First-principles data

Formula, Symmetry, Case, Functional, Remark, Result
SnFBr, #12, at 6 gigapascals, rVV10, doubtful, mean nearest-neighbor separation 2.685 Å; shortest Sn nearest-neighbour distance 2.484 Å; largest Sn–ligand distance in the first coordination shell 2.484 Å
In2Ga2P3Bi, #35, -, r2SCAN+rVV10, -, formation energy per atom -0.22 eV atom⁻¹
NbIrSn, #216, -, TASK, -, electron effective mass m* 0.26 m_e
HfTiNbIn, #99, -, r²SCAN, -, wavenumber of the lowest-lying optical phonon at the Brillouin zone centre (negative if imaginary) 115.9 cm^-1
Ag2HSeI, P21/m, -, TASK, -, electron effective mass m* 0.30 m_e
BaCuYSe3, #11, -, GGA-PBEsol, -, bulk modulus K 49 GPa
ordered NbAs0.125P0.875, #35, at 6 gigapascals, GGA-PBEsol, -, V/N 15.3 Å3/atom
Ta2WMoC4, #38, -, GGA-PBEsol, without LO-TO splitting, highest optical phonon frequency at Γ 707 cm^-1